Relaxed structures from a DFT study of these cases:
- the reaction Zr(OH)2* + F* + H2O(g) → Zr(OH)3* + HF(g) at the added Zr atom (originally bonded to 6 F) on β-ZrF4(100) with one added ZrF4 unit
- the reaction Zr(OH)3* + F* → ZrF(OH)3(g) at the added Zr atom (originally bonded to 6 F) on β-ZrF4(100) with one added ZrF4 unit
- the reaction Zr* + 4 F* → ZrF4(g) at the added Zr atom (originally bonded to 6 F) on β-ZrF4(100) with one added ZrF4 unit
- the reaction Zr* + 4 F* + 3 H2O(g) → ZrF(OH)3(g) + 3 HF(g) at the added Zr atom (originally bonded to 6 F) on β-ZrF4(100) with one added ZrF4 unit
- the etch reaction ZrF4(s) + 3 H2O(g) → ZrF(OH)3(g) + 3 HF(g) of bulk ZrF4 (C2/c)
- the added Zr atom (originally bonded to 6 F) carrying 2 OH (the surface has 2 F fewer) on β-ZrF4(100) with one added ZrF4 unit
- the added Zr atom (originally bonded to 6 F) carrying 3 OH (the surface has 3 F fewer) on β-ZrF4(100) with one added ZrF4 unit

They can include metastable forms and reference structures, such as a clean host or a free molecule. Learned potentials proposed many of the starting structures, and made any amorphous part.

A slab (129 F, 3 H, 3 O and 33 Zr atoms), relaxed in r2SCAN+rVV10 with the first 54 atoms held:
168
Lattice="12.5928 0 0 3.1541 12.1914 0 0 0 35" pbc="T T F"
F 8.293 0.229 6.013
F 3.203 1.425 6
F 3.574 6.325 6.014
F 11.076 7.521 6
F 10.513 4.226 6.604
F 6.764 6.041 6.618
F 5.794 10.322 6.604
F 14.638 12.137 6.617
F 1.495 4.386 6.896
F 9.369 10.482 6.896
F 5.878 0.895 7.079
F 13.751 6.991 7.079
F 4.005 3.724 7.285
F 11.879 9.819 7.285
Zr 4.113 1.719 7.613
Zr 2.83 5.574 7.57
Zr 11.987 7.815 7.613
Zr 10.704 11.67 7.57
F 10.845 2.102 8.087
F 6.126 8.197 8.088
F 8.74 5.354 8.188
F 4.021 11.45 8.188
F 11.486 5.972 8.32
F 6.767 12.068 8.32
F 4.787 5.819 8.4
F 12.66 11.915 8.4
Zr 11.532 0.152 8.48
Zr 10.416 4.125 8.471
Zr 6.812 6.248 8.48
Zr 5.697 10.221 8.471
F 7.436 0.999 9.049
F 2.662 2.151 9
F 2.717 7.094 9.049
F 10.536 8.247 9.001
F 0.376 1.393 9.327
F 5.309 2.244 9.284
F 8.855 3.015 9.265
F 12.305 3.808 9.312
F 6.688 4.335 9.289
F 8.249 7.488 9.327
F 13.182 8.34 9.285
F 4.135 9.111 9.265
F 7.586 9.904 9.312
F 14.561 10.431 9.289
F 2.225 4.56 9.396
F 10.1 10.656 9.396
F 10.72 0.757 10.428
Zr 7.088 2.545 10.386
Zr 1.327 2.974 10.4
F 10.132 5.055 10.414
F 6.001 6.853 10.428
Zr 2.369 8.641 10.386
Zr 9.201 9.069 10.4
F 5.413 11.15 10.414
F 1.836 1.19 11.446
F 14.053 7.042 11.413
F 9.72 7.283 11.407
F 6.212 0.988 11.485
F 8.648 1.63 11.473
F 3.075 3.347 11.514
F 5.6 3.503 11.537
F 8.033 4.027 11.481
F 13.383 4.653 11.523
F 3.912 7.744 11.516
F 10.98 9.416 11.485
F 3.304 10.15 11.478
F 8.672 10.762 11.514
F 12.29 2.46 11.568
F 7.561 8.56 11.555
F 13.497 9.543 11.571
Zr 9.379 5.405 12.342
F 7.478 6.168 12.307
Zr 4.668 11.49 12.341
F 12.224 0.102 12.368
Zr 10.602 1.471 12.359
F 10.298 3.491 12.379
Zr 5.908 7.564 12.382
F 5.569 9.593 12.393
F 12.986 11.775 12.721
F 5.083 5.709 12.812
F 11.388 5.685 12.827
F 6.665 11.806 12.768
F 10.583 11.304 13.042
Zr 13.412 5.986 13.121
F 4.63 1.79 13.204
Zr 4.315 3.808 13.178
F 2.686 5.172 13.17
F 12.472 7.874 13.232
Zr 12.155 9.925 13.158
Zr 8.68 12.056 13.189
F 2.23 7.432 13.842
F 9.323 6.844 13.856
F 1.503 0.649 13.975
F 9.269 1.791 13.95
F 2.659 2.821 14.048
F 6.28 3.639 14.011
F 13.066 3.999 13.985
F 8.666 4.369 14.04
F 7.106 7.943 14.045
F 8.348 10.128 13.952
F 6.892 1.187 14.088
F 11.784 1.849 14.09
F 4.629 7.947 14.052
F 10.541 9.029 14.065
F 14.059 9.768 14.09
F 3.924 10.428 14.079
Zr 0.969 2.318 15.117
Zr 7.834 2.752 15.125
F 4.181 4.509 15.118
F 12.999 6.178 15.123
Zr 3.069 8.817 15.084
F 12.053 10.91 15.065
F 4.814 0.176 15.156
Zr 8.858 8.398 15.229
F 10.721 7.317 15.766
F 9.673 10.29 15.987
F 9.654 3.142 16.084
F 8.046 6.686 16.103
F 3.454 6.953 16.113
F 0.177 0.672 16.2
F 6.017 2.278 16.193
F 1.855 3.943 16.241
F 13.985 8.267 16.217
F 7.261 9.259 16.201
F 8.264 0.997 16.27
F 2.591 1.464 16.271
F 15.072 10.414 16.415
F 12.186 3.028 16.496
F 7.439 4.22 16.492
F 4.629 9.187 16.458
Zr 12.355 7.182 16.922
F 11.909 9.259 16.943
Zr 11.154 11.231 16.946
Zr 4.513 1.198 17.057
Zr 3.334 5.135 17.058
F 5.369 5.516 17.137
F 11.543 5.331 17.162
F 6.853 11.495 17.319
F 4.022 3.202 17.423
F 9.318 8.341 17.413
F 6.301 0.111 17.511
F 14.031 6.125 17.574
F 13.105 11.721 17.56
Zr 10.69 3.484 17.928
Zr 7.305 5.81 17.907
F 6.287 7.638 17.91
Zr 6.045 9.698 17.924
Zr 15.159 11.829 17.864
F 4.513 11.3 18.029
F 9.244 4.993 18.082
F 11.698 1.531 18.46
F 9.272 2.398 18.619
O 11.59 7.533 18.792
O 10.747 10.436 18.804
F 4.389 1.175 18.94
F 3.454 5.323 18.926
F 7.781 9.634 18.954
F 6.742 4.607 19.251
O 8.216 6.957 19.448
F 11.544 4.101 19.514
H 11.709 6.873 19.493
Zr 9.669 8.559 19.509
F 5.103 9.313 19.516
F 14.883 10.934 19.498
H 10.417 11.051 19.478
H 8.449 6.395 20.201
F 10.266 7.358 20.91
F 9.431 9.844 20.908

A slab (129 F, 3 H, 3 O and 33 Zr atoms), relaxed in r2SCAN+rVV10 with the first 54 atoms held:
168
Lattice="12.5928 0 0 3.1541 12.1914 0 0 0 35" pbc="T T F"
F 8.293 0.229 6.013
F 3.203 1.425 6
F 3.574 6.325 6.014
F 11.076 7.521 6
F 10.513 4.226 6.604
F 6.764 6.041 6.618
F 5.794 10.322 6.604
F 14.638 12.137 6.617
F 1.495 4.386 6.896
F 9.369 10.482 6.896
F 5.878 0.895 7.079
F 13.751 6.991 7.079
F 4.005 3.724 7.285
F 11.879 9.819 7.285
Zr 4.113 1.719 7.613
Zr 2.83 5.574 7.57
Zr 11.987 7.815 7.613
Zr 10.704 11.67 7.57
F 10.845 2.102 8.087
F 6.126 8.197 8.088
F 8.74 5.354 8.188
F 4.021 11.45 8.188
F 11.486 5.972 8.32
F 6.767 12.068 8.32
F 4.787 5.819 8.4
F 12.66 11.915 8.4
Zr 11.532 0.152 8.48
Zr 10.416 4.125 8.471
Zr 6.812 6.248 8.48
Zr 5.697 10.221 8.471
F 7.436 0.999 9.049
F 2.662 2.151 9
F 2.717 7.094 9.049
F 10.536 8.247 9.001
F 0.376 1.393 9.327
F 5.309 2.244 9.284
F 8.855 3.015 9.265
F 12.305 3.808 9.312
F 6.688 4.335 9.289
F 8.249 7.488 9.327
F 13.182 8.34 9.285
F 4.135 9.111 9.265
F 7.586 9.904 9.312
F 14.561 10.431 9.289
F 2.225 4.56 9.396
F 10.1 10.656 9.396
F 10.72 0.757 10.428
Zr 7.088 2.545 10.386
Zr 1.327 2.974 10.4
F 10.132 5.055 10.414
F 6.001 6.853 10.428
Zr 2.369 8.641 10.386
Zr 9.201 9.069 10.4
F 5.413 11.15 10.414
F 6.222 0.955 11.443
F 1.854 1.19 11.44
F 14.02 7.034 11.408
F 11.004 9.414 11.447
F 8.647 1.647 11.484
F 3.068 3.367 11.522
F 5.617 3.503 11.533
F 8.027 4.061 11.472
F 13.393 4.646 11.538
F 9.68 7.288 11.463
F 3.899 7.735 11.509
F 7.516 8.552 11.464
F 3.297 10.162 11.47
F 12.297 2.449 11.57
F 13.502 9.52 11.594
F 8.669 10.694 11.605
F 5.539 9.581 12.342
Zr 4.673 11.499 12.333
F 12.226 0.101 12.388
Zr 10.604 1.456 12.373
F 10.305 3.482 12.375
Zr 9.382 5.386 12.363
F 7.479 6.187 12.413
Zr 5.907 7.568 12.354
F 5.07 5.704 12.765
F 11.405 5.687 12.791
F 6.666 11.751 12.795
F 12.987 11.761 12.76
F 10.595 11.336 13.018
F 4.594 1.79 13.072
Zr 13.416 5.992 13.127
Zr 4.327 3.814 13.178
F 2.684 5.17 13.205
Zr 12.115 9.911 13.171
Zr 8.678 12.095 13.19
F 12.456 7.882 13.303
F 2.252 7.451 13.768
F 7.215 8.197 13.891
F 10.349 8.968 13.875
F 1.522 0.68 13.964
F 9.273 1.761 13.96
F 6.261 3.617 14.033
F 13.086 4.02 14.004
F 8.681 4.295 14.045
F 9.385 6.711 13.976
F 4.694 7.91 14.046
F 6.851 1.221 14.06
F 11.798 1.878 14.09
F 2.705 2.825 14.103
F 14.085 9.817 14.076
F 3.977 10.429 14.068
F 8.457 10.354 14.262
Zr 3.093 8.815 15.025
F 4.68 0.379 15.119
Zr 0.985 2.335 15.131
F 4.212 4.525 15.123
F 12.967 6.198 15.147
F 11.854 10.619 15.107
Zr 7.844 2.714 15.159
Zr 8.825 8.373 15.202
F 7.682 6.668 15.798
F 10.799 7.539 15.856
F 13.926 8.265 16.043
F 3.41 6.968 16.081
F 0.203 0.652 16.151
F 8.165 0.914 16.192
F 9.658 3.015 16.165
F 6.047 2.288 16.268
F 1.887 4.022 16.259
F 7.297 9.247 16.272
F 2.552 1.531 16.359
F 4.735 9.111 16.386
F 9.813 9.804 16.431
F 15.24 10.254 16.447
F 12.231 3.034 16.52
F 7.49 4.227 16.479
F 13.339 11.768 16.739
Zr 4.51 1.208 17.05
Zr 12.435 7.215 16.955
Zr 3.412 5.157 17.055
F 5.418 5.609 17.05
Zr 11.259 11.218 17.143
F 11.628 5.377 17.153
F 6.743 11.518 17.295
F 9.346 12.114 17.339
F 12.246 9.313 17.363
F 4.059 3.216 17.475
F 8.932 7.676 17.459
F 14.084 6.237 17.642
Zr 7.397 5.907 17.789
Zr 15.062 11.83 17.753
F 9.33 5.128 17.929
Zr 5.972 9.716 17.919
Zr 10.72 3.548 17.955
F 6.306 7.679 18.039
F 4.411 11.269 18.069
F 11.552 1.507 18.405
F 11.265 7.447 18.706
F 11.926 12.166 18.684
F 4.483 1.063 18.947
F 9.27 2.72 18.851
F 3.543 5.392 18.917
O 7.833 9.755 19.015
O 10.463 10.246 18.991
H 8.204 10.651 18.971
F 6.741 4.691 19.09
F 14.498 10.809 19.242
Zr 9.488 8.45 19.335
F 11.727 4.085 19.474
O 8.201 6.832 19.63
F 5.092 9.348 19.555
H 10.89 10.763 19.687
H 7.937 6.404 20.451
F 9.872 8.43 21.186

A slab (129 F, 3 H, 3 O and 33 Zr atoms), relaxed in r2SCAN+rVV10 with the first 54 atoms held:
168
Lattice="12.5928 0 0 3.1541 12.1914 0 0 0 35" pbc="T T F"
F 8.293 0.229 6.013
F 3.203 1.425 6
F 3.574 6.325 6.014
F 11.076 7.521 6
F 10.513 4.226 6.604
F 6.764 6.041 6.618
F 5.794 10.322 6.604
F 14.638 12.137 6.617
F 1.495 4.386 6.896
F 9.369 10.482 6.896
F 5.878 0.895 7.079
F 13.751 6.991 7.079
F 4.005 3.724 7.285
F 11.879 9.819 7.285
Zr 4.113 1.719 7.613
Zr 2.83 5.574 7.57
Zr 11.987 7.815 7.613
Zr 10.704 11.67 7.57
F 10.845 2.102 8.087
F 6.126 8.197 8.088
F 8.74 5.354 8.188
F 4.021 11.45 8.188
F 11.486 5.972 8.32
F 6.767 12.068 8.32
F 4.787 5.819 8.4
F 12.66 11.915 8.4
Zr 11.532 0.152 8.48
Zr 10.416 4.125 8.471
Zr 6.812 6.248 8.48
Zr 5.697 10.221 8.471
F 7.436 0.999 9.049
F 2.662 2.151 9
F 2.717 7.094 9.049
F 10.536 8.247 9.001
F 0.376 1.393 9.327
F 5.309 2.244 9.284
F 8.855 3.015 9.265
F 12.305 3.808 9.312
F 6.688 4.335 9.289
F 8.249 7.488 9.327
F 13.182 8.34 9.285
F 4.135 9.111 9.265
F 7.586 9.904 9.312
F 14.561 10.431 9.289
F 2.225 4.56 9.396
F 10.1 10.656 9.396
F 10.72 0.757 10.428
Zr 7.088 2.545 10.386
Zr 1.327 2.974 10.4
F 10.132 5.055 10.414
F 6.001 6.853 10.428
Zr 2.369 8.641 10.386
Zr 9.201 9.069 10.4
F 5.413 11.15 10.414
F 6.192 0.975 11.449
F 14.052 7.058 11.435
F 11.033 9.45 11.395
F 1.842 1.193 11.454
F 8.639 1.623 11.485
F 3.095 3.361 11.494
F 8.039 4.026 11.466
F 9.713 7.304 11.461
F 3.92 7.735 11.509
F 7.548 8.557 11.549
F 3.322 10.138 11.477
F 12.291 2.452 11.567
F 5.62 3.5 11.551
F 13.405 4.639 11.551
F 13.518 9.571 11.573
F 8.683 10.729 11.551
Zr 9.381 5.383 12.333
F 7.49 6.168 12.298
Zr 4.672 11.486 12.349
F 12.228 0.094 12.355
Zr 10.607 1.463 12.366
F 10.306 3.482 12.364
Zr 5.89 7.559 12.366
F 5.583 9.594 12.411
F 5.086 5.705 12.812
F 11.388 5.687 12.777
F 6.677 11.81 12.766
F 13 11.776 12.778
F 10.598 11.349 13.013
Zr 12.142 9.918 13.124
F 4.621 1.797 13.177
Zr 4.304 3.812 13.174
F 2.683 5.177 13.2
Zr 13.394 5.99 13.172
F 12.442 7.894 13.219
Zr 8.694 12.099 13.172
F 2.22 7.435 13.847
F 10.363 9.02 13.758
F 1.502 0.62 13.987
F 6.9 1.247 14.046
F 9.289 1.795 13.971
F 2.633 2.802 13.993
F 13.057 4.013 14.021
F 8.66 4.312 14.006
F 9.345 6.699 13.967
F 7.145 7.889 14.018
F 4.636 7.95 14.046
F 11.797 1.839 14.087
F 6.255 3.64 14.051
F 14.021 9.766 14.113
F 8.336 10.234 14.051
F 3.899 10.412 14.078
Zr 0.978 2.309 15.125
Zr 7.845 2.753 15.149
F 4.176 4.467 15.127
F 12.876 6.23 15.113
Zr 8.891 8.41 15.077
Zr 3.045 8.804 15.105
F 11.888 10.729 15.085
F 4.893 0.255 15.161
F 10.805 7.698 15.739
F 9.619 3.117 16.147
F 3.512 6.939 16.092
F 7.256 9.192 16.111
F 0.21 0.687 16.232
F 8.251 0.903 16.215
F 2.652 1.425 16.233
F 1.912 3.817 16.237
F 13.993 8.219 16.212
F 6.118 2.324 16.315
F 9.711 9.963 16.253
F 7.502 4.404 16.394
F 15.05 10.417 16.425
F 12.166 3.072 16.485
F 8.382 6.965 16.479
F 4.625 9.169 16.476
Zr 3.344 5.12 17.046
Zr 11.183 11.172 17.041
Zr 4.543 1.208 17.061
Zr 12.349 7.233 17.111
F 11.439 5.409 17.238
F 5.411 5.489 17.152
F 12.163 9.409 17.218
F 14.069 5.943 17.35
F 6.872 11.485 17.254
F 6.291 0.042 17.469
F 4.046 3.181 17.469
F 13.111 11.812 17.594
Zr 6.117 9.69 17.847
Zr 15.172 11.825 17.887
Zr 10.718 3.485 17.973
Zr 7.314 5.817 17.971
F 6.24 7.617 17.975
F 4.51 11.215 18.023
F 10.511 7.76 18.133
F 9.19 4.902 18.231
F 11.786 1.54 18.469
F 8.051 9.468 18.498
F 9.345 2.325 18.645
F 4.42 1.1 18.942
F 3.478 5.36 18.908
F 12.904 7.506 18.912
O 10.656 10.492 18.955
F 6.734 4.66 19.343
F 14.901 10.971 19.54
H 10.204 11.173 19.477
F 11.581 4.047 19.565
O 8.238 6.982 19.571
F 5.631 9.556 19.662
Zr 9.608 8.645 19.786
H 8.477 6.331 20.245
O 10.789 7.707 20.946
H 11.571 7.151 20.973
F 8.933 9.925 21.041

A slab (129 F, 3 H, 3 O and 33 Zr atoms), relaxed in r2SCAN+rVV10 with the first 54 atoms held:
168
Lattice="12.5928 0 0 3.1541 12.1914 0 0 0 35" pbc="T T F"
F 8.293 0.229 6.013
F 3.203 1.425 6
F 3.574 6.325 6.014
F 11.076 7.521 6
F 10.513 4.226 6.604
F 6.764 6.041 6.618
F 5.794 10.322 6.604
F 14.638 12.137 6.617
F 1.495 4.386 6.896
F 9.369 10.482 6.896
F 5.878 0.895 7.079
F 13.751 6.991 7.079
F 4.005 3.724 7.285
F 11.879 9.819 7.285
Zr 4.113 1.719 7.613
Zr 2.83 5.574 7.57
Zr 11.987 7.815 7.613
Zr 10.704 11.67 7.57
F 10.845 2.102 8.087
F 6.126 8.197 8.088
F 8.74 5.354 8.188
F 4.021 11.45 8.188
F 11.486 5.972 8.32
F 6.767 12.068 8.32
F 4.787 5.819 8.4
F 12.66 11.915 8.4
Zr 11.532 0.152 8.48
Zr 10.416 4.125 8.471
Zr 6.812 6.248 8.48
Zr 5.697 10.221 8.471
F 7.436 0.999 9.049
F 2.662 2.151 9
F 2.717 7.094 9.049
F 10.536 8.247 9.001
F 0.376 1.393 9.327
F 5.309 2.244 9.284
F 8.855 3.015 9.265
F 12.305 3.808 9.312
F 6.688 4.335 9.289
F 8.249 7.488 9.327
F 13.182 8.34 9.285
F 4.135 9.111 9.265
F 7.586 9.904 9.312
F 14.561 10.431 9.289
F 2.225 4.56 9.396
F 10.1 10.656 9.396
F 10.72 0.757 10.428
Zr 7.088 2.545 10.386
Zr 1.327 2.974 10.4
F 10.132 5.055 10.414
F 6.001 6.853 10.428
Zr 2.369 8.641 10.386
Zr 9.201 9.069 10.4
F 5.413 11.15 10.414
F 1.843 1.189 11.442
F 14.027 7.036 11.41
F 6.215 0.964 11.452
F 8.647 1.642 11.484
F 3.078 3.356 11.51
F 5.614 3.504 11.532
F 8.029 4.051 11.474
F 13.394 4.64 11.541
F 9.694 7.291 11.455
F 3.9 7.738 11.513
F 7.526 8.558 11.486
F 11.002 9.434 11.45
F 3.299 10.159 11.473
F 12.294 2.448 11.569
F 13.503 9.523 11.59
F 8.679 10.715 11.579
Zr 4.67 11.494 12.335
F 12.222 0.097 12.394
Zr 10.605 1.456 12.371
F 10.306 3.482 12.376
Zr 9.385 5.389 12.358
F 7.486 6.186 12.382
Zr 5.903 7.568 12.358
F 5.546 9.585 12.354
F 5.079 5.708 12.774
F 11.407 5.688 12.791
F 6.665 11.775 12.769
F 12.977 11.762 12.75
F 4.601 1.792 13.121
Zr 13.419 5.995 13.131
F 10.585 11.325 13.072
Zr 4.325 3.816 13.168
F 2.69 5.177 13.177
Zr 12.124 9.909 13.176
Zr 8.673 12.083 13.191
F 12.462 7.884 13.29
F 2.249 7.449 13.794
F 7.175 8.131 13.919
F 10.368 8.97 13.873
F 1.527 0.67 13.965
F 6.862 1.237 14.03
F 9.284 1.763 13.963
F 6.261 3.636 14.026
F 13.084 4.028 14.014
F 8.677 4.301 14.039
F 9.384 6.723 13.96
F 11.809 1.876 14.092
F 2.686 2.832 14.068
F 4.675 7.922 14.058
F 14.105 9.808 14.068
F 3.985 10.429 14.085
F 8.377 10.276 14.152
Zr 3.085 8.821 15.05
F 4.745 0.292 15.14
Zr 1 2.331 15.118
Zr 7.83 2.713 15.134
F 4.19 4.528 15.106
F 12.987 6.224 15.14
F 11.937 10.618 15.123
Zr 8.825 8.385 15.189
F 7.721 6.654 15.81
F 10.779 7.562 15.862
F 9.665 3.039 16.138
F 3.398 6.967 16.094
F 13.926 8.296 16.106
F 0.229 0.665 16.17
F 8.174 0.914 16.183
F 6.036 2.276 16.233
F 2.596 1.499 16.32
F 1.886 3.991 16.258
F 7.283 9.243 16.284
F 9.782 9.909 16.258
F 15.232 10.304 16.447
F 12.235 3.02 16.517
F 7.472 4.209 16.467
F 4.713 9.108 16.456
F 13.335 11.811 16.854
Zr 3.404 5.148 17.046
F 11.599 5.344 17.032
F 5.411 5.595 17.026
Zr 12.407 7.209 16.972
Zr 4.531 1.192 17.077
Zr 11.234 11.219 17.135
F 4.065 3.223 17.441
F 12.162 9.281 17.408
F 6.816 11.489 17.383
F 9.375 12.16 17.396
F 8.931 7.747 17.474
F 14.054 6.191 17.638
Zr 7.389 5.898 17.765
Zr 15.104 11.857 17.78
Zr 10.713 3.538 17.897
F 9.319 5.109 17.871
Zr 6.003 9.7 17.944
F 6.271 7.64 18.052
F 4.449 11.262 18.063
F 11.637 1.563 18.446
F 10.277 10.094 18.744
F 9.292 2.655 18.785
O 11.323 7.272 18.843
F 11.815 12.007 18.757
F 3.537 5.388 18.912
F 4.434 1.178 18.965
F 6.739 4.668 19.064
F 7.776 9.538 19.066
H 11.357 6.384 19.247
F 14.607 10.903 19.332
F 11.518 4.393 19.442
Zr 9.522 8.36 19.421
O 8.242 6.739 19.616
F 5.162 9.389 19.613
H 7.94 6.298 20.416
O 9.8 8.535 21.284
H 9.871 8.599 22.235

A molecule (1 F, 3 H, 3 O and 1 Zr atoms), relaxed in r2SCAN+rVV10:
8
pbc="F F F"
Zr 0.338 -0.205 -0.05
F 1.959 -1.211 -0.288
O -1.132 -1.445 0.117
H -1.884 -1.844 0.547
O 0.508 0.861 1.55
H 0.504 1.659 2.072
O 0.089 0.929 -1.592
H -0.381 1.256 -2.355
